Simulation summary

With SCAN, we obtain for PtSSe (space group P3m1) (at 6 GPa) a calculated VBM–CBM gap of 0.0 eV.